Calculations on a (0001) slab in vacuum with 10 cation layers cleaved from bulk wurtzite ZnO (space group P6_3mc) (2×2 slab, 1 × (O²⁻ adsorbed on the +P side, O²⁻ vacancy on the −P side) per 36 Å²) with r2SCAN+rVV10 (remark: not checked against measurements; the relaxation didn't fully converge) yield an average bond distance in metal layer 7 counting from the positively polarised surface of 1.971 Å, an average bond distance in metal layer 8 counting from the positively polarised surface of 1.971 Å, an average bond distance in metal layer 9 counting from the positively polarised surface of 1.969 Å and an average bond distance in metal layer 10 counting from the positively polarised surface of 1.899 Å.
With r2SCAN+rVV10, we obtain for a free-standing (110) film of 8 cation layers cut from cubic (Fm-3m) ZrO2 (with 3 H2O taken up on each face per 36 Å² cell) (remark: not checked against measurements; the film left that phase as it relaxed, and what it became depends on the search; some molecules are loosely bound and turn easily; sensitive to the arrangement of H) a layer-averaged bond length for cation layer 7 (layer 1 at the face with the higher vacuum level) of 2.132 Å and a layer-averaged bond length for cation layer 8 (layer 1 at the face with the higher vacuum level) of 2.136 Å.